Simulation summary

orthorhombic AgMo6 in Fmmm, orthorhombic, (100) surface, 7.8 Å film by DFT-r2SCAN => surface energy σ 2.84 J/m2
rhombohedral NiCoTaSi3 in R3m, rhombohedral, (11-20) surface, 3.9 Å film by DFT-r2SCAN => surface energy σ 2.06 J/m2
tetragonal Ga3AuSc4 in P4/mmm, tetragonal, (110) surface, 9.4 Å film by DFT-HSE06 (remark: doubtful: it includes the strain energy of another functional's geometry) => surface energy σ 1.20 J/m2
orthorhombic IrB in Cmcm, orthorhombic, (100) surface, 6.0 Å film by MACE-MPA-0 (machine-learned potential) => surface energy σ 2.25 J/m2
tetragonal WTa2B2 in P4/mbm, tetragonal, (100) surface, 18.2 Å film by vdW-DF3-opt1 (remark: doubtful: it includes the strain energy of another functional's geometry) => surface energy σ 4.04 J/m2
hexagonal GaNi2La in P63/mmc, hexagonal, (10-10) surface, 14.4 Å film by r2SCAN+rVV10 (remark: doubtful: it includes the strain energy of another functional's geometry) => surface energy σ 1.89 J/m2
tetragonal Ga2ZnAuBa in I-4m2, tetragonal, (100) surface, 4.6 Å film by N12 (remark: doubtful: it includes the strain energy of another functional's geometry) => surface energy σ 0.73 J/m2
orthorhombic IrLaCa2 in Pnma, orthorhombic, (100) surface, 11.3 Å film by DFT-HSE06 (remark: doubtful: it includes the strain energy of another functional's geometry) => surface energy σ 0.83 J/m2